Calculations on tetragonal Ag₄IClBr₂ (I4̄) with DFT-r2SCAN yield an elastic constant C13 of 30.87 GPa, an elastic constant C33 of 32.39 GPa, an elastic constant C44 of 4.41 GPa, a Poisson's ratio (Hill average) of 0.459, a longitudinal speed of sound in a polycrystal of 2.636 km/s and a transverse speed of sound in a polycrystal of 0.727 km/s. With DFT-PBEsol, we obtain for tetragonal CaInSe₂ (P4/mmm) an elastic constant C13 of 38.41 GPa, an elastic constant C33 of 82.32 GPa, an elastic constant C44 of 14.23 GPa, a Poisson's ratio (Hill average) of 0.329, a longitudinal speed of sound in a polycrystal of 4.009 km/s and a transverse speed of sound in a polycrystal of 2.025 km/s. With DFT-r2SCAN, we obtain for tetragonal Ba₂TlVO₆ (I4/m) (remark: doubtful) an elastic constant C13 of 99.71 GPa, an elastic constant C33 of 235.2 GPa, an elastic constant C44 of 69.70 GPa, a Poisson's ratio (Hill average) of 0.294, a longitudinal speed of sound in a polycrystal of 5.645 km/s and a transverse speed of sound in a polycrystal of 3.047 km/s. With DFT-PBEsol, we obtain for tetragonal Pd₂ZnAl (P4/mmm) an elastic constant C13 of 161.7 GPa, an elastic constant C33 of 172.2 GPa, an elastic constant C44 of 89.87 GPa, a Drude plasma energy (mean over directions) of 7.325 eV, a Drude plasma energy (in the basal plane) of 7.237 eV and a Drude plasma energy (along c) of 7.498 eV. Calculations on tetragonal NbRhPtPd (I4̄m2) with DFT-PBEsol yield an elastic constant C13 of 209.6 GPa, an elastic constant C33 of 384.3 GPa, an elastic constant C44 of 147.9 GPa, a Drude plasma energy (mean over directions) of 4.524 eV, a Drude plasma energy (in the basal plane) of 4.348 eV and a Drude plasma energy (along c) of 4.856 eV. With DFT-HSE06, we obtain for tetragonal MgSc₂Cu (P4/mmm) an elastic constant C13 of 42.03 GPa, an elastic constant C33 of 93.42 GPa, an elastic constant C44 of 60.23 GPa, a Poisson's ratio (Hill average) of 0.234, a longitudinal speed of sound in a polycrystal of 5.734 km/s and a transverse speed of sound in a polycrystal of 3.377 km/s. With DFT-PBEsol, we obtain for tetragonal Zr₂AgGa (P4/mmm) an elastic constant C13 of 100.7 GPa, an elastic constant C33 of 175.0 GPa, an elastic constant C44 of 79.80 GPa, a Drude plasma energy (mean over directions) of 4.972 eV, a Drude plasma energy (in the basal plane) of 5.551 eV and a resistivity times mean free path, ρλ (mean over directions) of 9.581 10⁻¹⁶ Ω m². Calculations on CdIn4P4S (R3m) with DFT-PBEsol yield an elastic constant C13 of 38.85 GPa, an elastic constant C33 of 118.2 GPa, an elastic constant C44 of 24.87 GPa, a Poisson's ratio (Hill average) of 0.306, a longitudinal speed of sound in a polycrystal of 4.670 km/s and a transverse speed of sound in a polycrystal of 2.468 km/s. With DFT-PBEsol, we obtain for tetragonal TaAgAl (I4mm) an elastic constant C13 of 125.8 GPa, an elastic constant C33 of 173.0 GPa, an elastic constant C44 of 86.21 GPa, a Drude plasma energy (mean over directions) of 4.152 eV, a Drude plasma energy (in the basal plane) of 4.384 eV and a Drude plasma energy (along c) of 3.646 eV. Calculations on V2Pd5Rh (I4/mmm) with DFT-PBEsol yield an elastic constant C13 of 176.4 GPa, an elastic constant C33 of 316.6 GPa, an elastic constant C44 of 136.5 GPa, a largest spin moment on one atom of 1.011 μB, a Poisson's ratio (Hill average) of 0.301 and a longitudinal speed of sound in a polycrystal of 5.757 km/s. Calculations on tetragonal MgPtPd₂ (P4/mmm) with optPBE-vdW yield an elastic constant C13 of 128.3 GPa, an elastic constant C33 of 183.6 GPa, an elastic constant C44 of 73.08 GPa, a Poisson's ratio (Hill average) of 0.349, a longitudinal speed of sound in a polycrystal of 4.277 km/s and a transverse speed of sound in a polycrystal of 2.062 km/s. With DFT-PBEsol, we obtain for tetragonal Y₂VSbO₈ (I4̄m2) an elastic constant C13 of 89.07 GPa, an elastic constant C33 of 290.0 GPa, an elastic constant C44 of 44.15 GPa, a Poisson's ratio (Hill average) of 0.338, a longitudinal speed of sound in a polycrystal of 6.441 km/s and a transverse speed of sound in a polycrystal of 3.188 km/s. Calculations on tetragonal AuCu₂Zn (I4/mmm) with DFT-PBEsol yield an elastic constant C13 of 140.9 GPa, an elastic constant C33 of 181.7 GPa, an elastic constant C44 of 57.89 GPa, a Drude plasma energy (mean over directions) of 8.705 eV, a Drude plasma energy (in the basal plane) of 8.597 eV and a Drude plasma energy (along c) of 8.917 eV. With DFT-HSE06, we obtain for tetragonal Ag₃Cu (I4/mmm) an elastic constant C13 of 83.23 GPa, an elastic constant C33 of 115.5 GPa, an elastic constant C44 of 43.50 GPa and a Poisson's ratio (Hill average) of 0.374. Calculations on tetragonal WPt₂Cu (P4/mmm) with DFT-PBEsol yield an elastic constant C13 of 204.7 GPa, an elastic constant C33 of 334.2 GPa, an elastic constant C44 of 146.0 GPa, a Poisson's ratio (Hill average) of 0.298, a longitudinal speed of sound in a polycrystal of 4.733 km/s and a transverse speed of sound in a polycrystal of 2.538 km/s. With optB88-vdW, we obtain for tetragonal LiZn₂GaS₄ (I4̄2m) an elastic constant C13 of 46.24 GPa, an elastic constant C33 of 79.52 GPa, an elastic constant C44 of 37.32 GPa, a Poisson's ratio (Hill average) of 0.294, a longitudinal speed of sound in a polycrystal of 5.329 km/s and a transverse speed of sound in a polycrystal of 2.879 km/s. Calculations on ScZrP2 (R-3m) with DFT-PBEsol yield an elastic constant C13 of 90.08 GPa, an elastic constant C33 of 190.9 GPa, an elastic constant C44 of 104.5 GPa, a Drude plasma energy (mean over directions) of 5.280 eV, a Drude plasma energy (in the basal plane) of 5.380 eV and a Drude plasma energy (along c) of 5.073 eV. With DFT-r2SCAN, we obtain for trigonal Ti₂C (R3̄m) an elastic constant C13 of 61.89 GPa, an elastic constant C33 of 234.5 GPa, an elastic constant C44 of 39.83 GPa, a Poisson's ratio (Hill average) of 0.297, a longitudinal speed of sound in a polycrystal of 7.196 km/s and a transverse speed of sound in a polycrystal of 3.866 km/s. Calculations on SrInGa (P3m1) with DFT-PBEsol yield an elastic constant C13 of 32.15 GPa, an elastic constant C33 of 20.55 GPa, an elastic constant C44 of 29.90 GPa, a Poisson's ratio (Hill average) of 0.241, a longitudinal speed of sound in a polycrystal of 3.008 km/s and a transverse speed of sound in a polycrystal of 1.758 km/s. Calculations on tetragonal BaCa₃Se₄ (P4/mmm) with DFT-PBEsol yield an elastic constant C13 of 16.95 GPa, an elastic constant C33 of 110.0 GPa, an elastic constant C44 of 21.66 GPa, a Poisson's ratio (Hill average) of 0.245, a longitudinal speed of sound in a polycrystal of 4.517 km/s and a transverse speed of sound in a polycrystal of 2.626 km/s. Calculations on tetragonal KCaP (P4/nmm) with DFT-PBEsol yield an elastic constant C13 of 19.54 GPa, an elastic constant C33 of 42.99 GPa, an elastic constant C44 of 6.26 GPa, a Poisson's ratio (Hill average) of 0.304, a longitudinal speed of sound in a polycrystal of 4.560 km/s and a transverse speed of sound in a polycrystal of 2.421 km/s. Calculations on trigonal Ba₂SnS₃ (P3̄m1) with DFT-PBEsol yield an elastic constant C13 of 40.88 GPa, an elastic constant C33 of 73.13 GPa, an elastic constant C44 of 38.21 GPa, a Poisson's ratio (Hill average) of 0.286, a longitudinal speed of sound in a polycrystal of 4.270 km/s and a transverse speed of sound in a polycrystal of 2.336 km/s. With DFT-PBEsol, we obtain for tetragonal WTi₂Pt (P4/mmm) an elastic constant C13 of 171.3 GPa, an elastic constant C33 of 313.1 GPa, an elastic constant C44 of 84.60 GPa, a Poisson's ratio (Hill average) of 0.323, a longitudinal speed of sound in a polycrystal of 5.072 km/s and a transverse speed of sound in a polycrystal of 2.596 km/s. With DFT-HSE06, we obtain for tetragonal CdYSn₂ (P4/mmm) an elastic constant C13 of 44.20 GPa, an elastic constant C33 of 107.7 GPa, an elastic constant C44 of 22.15 GPa, a Poisson's ratio (Hill average) of 0.343, a longitudinal speed of sound in a polycrystal of 3.529 km/s and a transverse speed of sound in a polycrystal of 1.726 km/s.